With r2SCAN on a learned potential's geometries, we obtain for an excess oxygen atom in a-TiB2 (averaged over cells) (remark: an unconverged hop may be higher; a lower path may have been missed; a learned potential made the glass) a mean hop length along the easiest endless path of 1.3 Å.